A sheet of InS (uniaxial strain ε_yy = -0.8%, y in-plane and ⊥ shortest lattice vector) was studied in DFT (PBE) (remark: doubtful), where its directional harmonic mean hole mass ⟨1/m_h*⟩⁻¹ equals 3.908 m_0.
SnPtCo2O4 (space group C2/m, no. 12) (+1.6% biaxial strain parallel to (001), zero out-of-plane strain) was studied in DFT (PBEsol), where its average DOS within approximately ±0.2 eV of the Fermi level equals 0.266 states/eV per atom and its average in-plane stress (tensile positive) equals 7.519 GPa.